Crystal  Space group  Functional  Remark  Result
LiSr₂Ge₃  Fmmm  r²SCAN+SOC  The undoped crystal's own electrons and holes change the coefficient by 10 μV/K or more up to 10²⁰ per cm³ at 300 K, up to 10²¹ at 600 K and up to 10²¹ at 900 K, and the second set's often at heavier doping and lower temperature too. Those values, of which some even have their sign reversed, hang on the overlap, and on giving electrons and holes the same relaxation time. r2SCAN can close a real gap. HSE06 gives these bands no gap  intrinsic a-axis conductivity per unit relaxation time (σa/τ) at T = 300 K 56 ×10¹⁸ per Ω m s; intrinsic a-axis conductivity per unit relaxation time (σa/τ) at T = 600 K 60 ×10¹⁸ per Ω m s; intrinsic a-axis conductivity per unit relaxation time (σa/τ) at T = 900 K 65 ×10¹⁸ per Ω m s; intrinsic σ/τ along b at 300 K 28 ×10¹⁸ per Ω m s; intrinsic σ/τ along b at 600 K 30 ×10¹⁸ per Ω m s; intrinsic σ/τ along b at 900 K 33 ×10¹⁸ per Ω m s
alpha-PbO  P4/nmm  HSE06+SOC  -  undoped electrical conductivity over relaxation time at 900 K 0.00011 ×10¹⁸ per Ω m s
AgSbTe₂  R3̄m  r²SCAN+SOC  The undoped crystal's own electrons and holes change the coefficient by 10 μV/K or more up to 10²¹ per cm³ at 300 K, up to 10²¹ at 600 K and up to 10²¹ at 900 K, and the second set's often at heavier doping and lower temperature too. Those values hang on the overlap, and on giving electrons and holes the same relaxation time. r2SCAN can close a real gap. HSE06 gives these bands no gap  undoped electrical conductivity over relaxation time at 300 K 150 ×10¹⁸ per Ω m s; undoped electrical conductivity over relaxation time at 600 K 160 ×10¹⁸ per Ω m s; undoped electrical conductivity over relaxation time at 900 K 170 ×10¹⁸ per Ω m s
Ag₂CdSiTe₃Se  Cm  HSE06+SOC  -  undoped electrical conductivity over relaxation time along the best-conducting direction at 600 K 0.00019 ×10¹⁸ per Ω m s; undoped electrical conductivity over relaxation time along the best-conducting direction at 900 K 0.011 ×10¹⁸ per Ω m s; relaxation-time-normalized conductivity at 600 K (undoped, second-highest principal value) 0.00014 ×10¹⁸ per Ω m s; relaxation-time-normalized conductivity at 900 K (undoped, second-highest principal value) 0.0077 ×10¹⁸ per Ω m s; σ3/τ (undoped, 600 K) 0.00013 ×10¹⁸ per Ω m s; σ3/τ (undoped, 900 K) 0.0074 ×10¹⁸ per Ω m s
ordered Hg₀.₅Cd₀.₅Te  Pmn2₁  r²SCAN+SOC  The undoped crystal's own electrons and holes change the coefficient by 10 μV/K or more up to 10¹⁸ per cm³ at 300 K, up to 10¹⁹ at 600 K and up to 10²⁰ at 900 K, and the second set's often at heavier doping and lower temperature too. Those values, of which some even have their sign reversed, hang on the gap, and on giving electrons and holes the same relaxation time. r2SCAN usually makes a gap too narrow. HSE06 gives these bands a gap of 0.45 eV  undoped electrical conductivity over relaxation time at 300 K 0.087 ×10¹⁸ per Ω m s; undoped electrical conductivity over relaxation time at 600 K 0.56 ×10¹⁸ per Ω m s; undoped electrical conductivity over relaxation time at 900 K 1.3 ×10¹⁸ per Ω m s
AlGeTe  R3̄m  HSE06+SOC  -  intrinsic a-axis conductivity per unit relaxation time (σa/τ) at T = 600 K 3.1e-05 ×10¹⁸ per Ω m s; intrinsic a-axis conductivity per unit relaxation time (σa/τ) at T = 900 K 0.0029 ×10¹⁸ per Ω m s; intrinsic σ/τ along c at 600 K 3e-05 ×10¹⁸ per Ω m s; intrinsic σ/τ along c at 900 K 0.0036 ×10¹⁸ per Ω m s
BiAsSe₃  P2₁/m  r²SCAN+SOC  The undoped crystal's own electrons and holes change the coefficient by 10 μV/K or more up to 10¹⁸ per cm³ at 300 K, up to 10¹⁹ at 600 K and up to 10²⁰ at 900 K, and the second set's often at heavier doping and lower temperature too. Those values hang on the gap, and on giving electrons and holes the same relaxation time. r2SCAN usually makes a gap too narrow. HSE06 gives these bands a gap of 0.30 eV  σ3/τ (undoped, 300 K) 0.030 ×10¹⁸ per Ω m s; σ3/τ (undoped, 600 K) 0.54 ×10¹⁸ per Ω m s; σ3/τ (undoped, 900 K) 1.9 ×10¹⁸ per Ω m s
Hg2CdTe2S  Cmc21  r²SCAN+SOC  The undoped crystal's own electrons and holes change the coefficient by 10 μV/K or more up to 10¹⁸ per cm³ at 300 K, up to 10¹⁹ at 600 K and up to 10²⁰ at 900 K, and the second set's often at heavier doping and lower temperature too. Those values, of which some even have their sign reversed, hang on the gap, and on giving electrons and holes the same relaxation time. r2SCAN usually makes a gap too narrow. HSE06 gives these bands a gap of 0.47 eV  undoped electrical conductivity over relaxation time at 300 K 0.14 ×10¹⁸ per Ω m s; undoped electrical conductivity over relaxation time at 600 K 0.72 ×10¹⁸ per Ω m s; undoped electrical conductivity over relaxation time at 900 K 1.6 ×10¹⁸ per Ω m s